First-principles data

According to r2SCAN meta-GGA, hexagonal intermetallic SrAu3Ni2 (P6/mmm) has a Debye temperature Θ_D from the average sound velocity of 254.8 K.
According to BEEF-vdW, orthorhombic intermetallic MnFeSn (Pnma) has a net magnetic moment μ of 1.92 μ_B/atom.
At the SevenNet-0 (machine-learned potential) level, Sr2Zn7Al (P-4m2) shows a lowest q = 0 optical phonon frequency ν_opt (minus sign if imaginary) of 40.04 cm^-1.
According to DFT (PBEsol), tetragonal Y2CoNi4Si3 (yttrium cobalt nickel silicide) (P-4m2) (-2% [100] uniaxial strain) has a cell volume per atom of 14.3 Å³/atom.
At the PET-OMat-S (machine-learned potential) level, monoclinic CrMn2Cl6 (chromium manganese chloride) (C2/m) (remark: doubtful: it includes the strain energy of another functional's geometry) shows a formation energy per atom of -1.21 eV/atom.
According to PET-MAD-S 1.6 (machine-learned potential), trigonal BeZn5S4Te2 (P3m1) has a formation energy per atom of -0.83 eV/atom.
According to PET-OMAD-S (machine-learned potential), hexagonal Ta4ZnGaC2 (tantalum zinc gallium carbide) (P-6m2) has a formation energy per atom of -0.51 eV/atom.
At the r2SCAN meta-GGA level, trigonal SrRuTeO6 (P312) shows a cell volume per atom of 14.2 Å³/atom.
At the MS1 level, BaSBr (Immm) shows an electron effective mass of 0.91 m₀.
According to HSE06+D3, triclinic C6H10N4O (P-1) has an electron effective mass of 2.48 m₀.
At the r2SCAN meta-GGA level, monoclinic InGa4As5 (indium gallium arsenide) (Cm) shows an electron effective mass of 0.04 m₀.
According to PBEsol+DMFT, tetragonal intermetallic Mn4CoPtNi4 (P4/m) (remark: not the ground state) has a max. long-lived d moment (PM state) of 3.367 μB and a max. d-shell μ_inst of 3.569 μB.